Calculated properties

| Formula | Space group | Method | Remark | Enthalpy of mixing ΔH_mix from the C2/m end members SnGeS2Se2 and SnSiS2Se2 [meV atom⁻¹] |
|---|---|---|---|---|
| Sn2SiGeS4Se4 | P-1 | SevenNet-l3i5 (machine-learned potential) | doubtful: it includes the strain energy of another functional's geometry | 1.417 |